Computed values

Compound & Space group & experimental value & Theory & Result \\
\hline
triclinic Sn$_{2}$NbSiS$_{6}$ & P1 & - & r2SCAN+rVV10 & energy of formation -0.8 eV per atom \\
CdOI2 & Pc & - & r2SCAN+rVV10 & net moment 0.0 μB per atom \\
In2AlN2 & Pmc21 & - & PET-MAD, harmonic, on a structure that the potential relaxed and DFT didn't & lowest optical phonon at Γ (negative if imaginary) by a learned potential -3 cm⁻¹; highest phonon at Γ without the LO shift by a learned potential 796 cm⁻¹; lowest phonon among the waves that double the cell (negative if imaginary) by a learned potential -4 cm⁻¹; top of the phonon spectrum by a learned potential 796 cm⁻¹ \\
rhombohedral ZrSnO$_{3}$ & R$\bar{3}$c & - & r2SCAN+rVV10 & volume 14 Å³ per atom \\
rhombohedral Al$_{2}$O$_{3}$ (01$\bar{1}$5) surface & R$\bar{3}$m & Al2O3 (phase not stated): mean surface energy = 0.905 J/m² (face) & DFT (r2SCAN) & surface energy 0.3 J/m² \\
Y2Mn2Te5 & C2/m & - & r2SCAN+rVV10 & density 5.19 g/cm³; energy above competing phases 45 meV/atom; cohesive energy 4.27 eV/atom \\
Sc4Si & Pbcm & - & DFT (r2SCAN) & energy of formation -0.3 eV per atom \\
orthorhombic LiCdBi (112) surface & Pnma & - & r2SCAN+rVV10 & surface energy 0.5 J/m² \\